Simulation summary

cubic ScSe(100)/hexagonal CdSe(10-10) interface | r²SCAN+rVV10 | shortest distance across 2.81 Å | interface dipole -0.87 eV
Be4B on ZnTe(110) | r²SCAN with HSE06 band edges (remark: this method failed its lab check) | electron barrier 0.63 eV | hole barrier 1.33 eV
Hf2Si on top of Si(110), with Se segregation | r²SCAN | interface energy 0.80 J/m²
C49 ZrSi2(021)/hexagonal YGa2(11-20) interface | r²SCAN+rVV10 | work of separation 2.24 J/m² | shortest distance across 2.35 Å | contact potential 0.48 eV
orthorhombic Nb2C(100)/chalcopyrite-type CuPN2(110) interface | r²SCAN+rVV10 | shortest distance across 1.96 Å | interface dipole -1.79 eV
anatase-type TiO2(101)–Sn(100) interface | r²SCAN+rVV10 (remark: this method failed a lab check: a work of adhesion's change between two substrates) | work of separation 0.44 J/m² | work of adhesion (at most twice the metal's surface energy) 0.44 J/m² | contact angle 105 degrees
Pnma NiSi(011) on P4/mbm Nb3B2(100) | r²SCAN+rVV10 | work of separation 4.97 J/m² | shortest distance across 2.05 Å | contact potential 1.45 eV
β-Ta2N(11-2-1)/trigonal AgScSe2(10-12) interface | r²SCAN+rVV10 | shortest distance across 2.23 Å | interface dipole 0.09 eV
hexagonal YSi2(10-10) contact to ReO3-type ScF3(100) | r²SCAN+rVV10 with HSE06 band edges (remark: this method failed a lab check: a barrier's change between two metals on one substrate) | electron barrier 2.33 eV | hole barrier 6.47 eV
trigonal CaMg2As2(0001) on a benitoite-type BaTiSi3O9(0001) substrate | r²SCAN+rVV10 with HSE06 band edges | valence offset (film less substrate) 2.92 eV | conduction offset (film less substrate) -0.30 eV
cubic Bi2Sn2O7(110)/trigonal Te(10-10) interface | r²SCAN+rVV10 | work of separation 0.30 J/m² | shortest distance across 2.89 Å | interface dipole 0.48 eV
β-Al0.5Ga1.5O3/β-Al1.5In0.5O3 on β-AlGaO3(001) | a dielectric-dependent hybrid+SOC (remark: this method failed a lab check: barrier for holes) | hole barrier from the first layer into the second 0.195 eV
corundum-type Cr2O3(01-12)/monoclinic AlGa3N4(010) [wurtzite (11-20)] interface | r²SCAN+rVV10 | work of separation 3.11 J/m² | shortest distance across 1.87 Å | interface dipole -0.15 eV
orthorhombic SrGd2O4(001)/cubic RuSi(100) interface | r²SCAN+rVV10 | work of separation 1.53 J/m² | shortest distance across 1.68 Å | interface dipole -1.12 eV
trigonal BaZnO2(0001) on a tetragonal BaCu2O2(100) substrate | r²SCAN+rVV10 with HSE06 band edges | valence offset (film less substrate) -1.12 eV | conduction offset (film less substrate) 0.27 eV
crystalline Nb3HfN4 on amorphous ZrO2 with 7 O/nm² between them | r²SCAN (remark: a learned potential made the glass; this method failed its lab check) | effective work function 4.972 eV
tetragonal TaTe4(100)/monoclinic Ba3As14(001) interface | r²SCAN+rVV10 (remark: this method failed a lab check: work of separation) | work of separation 0.27 J/m²
cubic TaIr3(111)/orthorhombic PbO(100) interface | r²SCAN+rVV10 | shortest distance across 1.89 Å | interface dipole 2.42 eV
PbZr0.5Ti0.5O3/K0.5Ag0.5NbO3 heterojunction, coherently strained to (001)-oriented PbSnO3 | a dielectric-dependent hybrid+SOC (remark: this method failed a lab check: barrier for electrons) | electron barrier from the first layer into the second -0.992 eV
Hf2Si on top of Si(111), with Ge segregation | r²SCAN | interface energy 0.99 J/m²
cubic TiC(100) contact to orthorhombic perovskite NdGaO3(001) | r²SCAN+rVV10 with HSE06 band edges (remark: this method failed a lab check: a barrier's change between two metals on one substrate; 4f levels left out) | electron barrier 2.10 eV | hole barrier 3.58 eV
Pm-3m FeNi3(110) on F-43m ScPtSb(110) | r²SCAN+rVV10 | shortest distance across 2.45 Å | interface dipole 0.26 eV
body-centered cubic Mo(110)/cubic ThN(110) interface | r²SCAN+rVV10 | work of separation 3.06 J/m² | shortest distance across 2.02 Å | contact potential 1.66 eV
amorphous Mg0.6Ga0.4O1.2 on GaSb | dielectric-dependent PBE0 (remark: a learned potential made the glass; this method failed its lab check) | theoretical insulator gap 5.314 eV